Computed values

| Compound | Symmetry | Functional | Mean atomic volume [Å³/atom] |
|---|---|---|---|
| ordered Si0.5Ge0.5BiTe3 | P31m | PBEsol+D3 | 31 |